Simulation summary

Compound; Case; Functional; Remark; 298 K reaction entropy at 1 bar [J/(mol K)]; ΔZPVE from reactants to products [kJ/mol]
the gas-phase reaction Ru(chd)(CO)2 + Si(OH)2(OSiH3)2 → RuH(OSi(OH)(OSiH3)2)(chd)(CO)2; "second reactant: a molecular model of a geminal silanol; surface modeled: silica; chd: 1,3-cyclohexadiene"; ωB97X-D3(BJ) (ωB97X-V for some structures); the new group bends back onto the metal, which a surface may not allow; -214.3; -0.1
SnCl4 + SiH3 → SnCl3 + SiH3Cl (abstraction, gas phase); -; ωB97X-D3(BJ); -; 18.1; 8.8
the gas-phase ligand exchange HfF4 + SiH2Cl2 → HfHF3 + SiHCl2F; -; ωB97X-D3(BJ); -; 15.0; -2.6
gas-phase protolysis Mo(CH2CHCH2)Cp(CO)2 + HCl → Mo(CH2CHCH2)Cl(CO)2 + CpH; -; ωB97X-D3(BJ); -; 50.1; 4.7